First-principles data

r²SCAN run on ε-NNb (10-12) surface finished: work function = 3.7 eV [experiment: NNb (phase not stated): work function 3.92 eV]
HSE run on Ni₆O₉V₂ (space group C2/m) finished: formation energy from the elements = -1.8 eV per atom